optB88-vdW gives the (110) surface of VW2Si6 (I4/mmm) (6.7 Å film) (remark: doubtful: it includes the strain energy of another functional's geometry) a surface energy of 2.31 J/m2.
MEAM (force field) predicts that the (0 0 1) surface of Pt₂Ni₅ (I4/mmm) (12.0 Å film) has a surface energy of 2.12 J/m2.
r2SCAN+SOC gives the (1 0 0) surface of Pt₅Sn (C2/m) (16.7 Å film) (remark: doubtful: it includes the strain energy of another functional's geometry) a surface energy of 1.85 J/m2.
PET-OMAD-S (machine-learned potential) gives the (110) surface of Ta2CN (Cmc21) (8.2 Å film) a surface energy of 2.88 J/m2.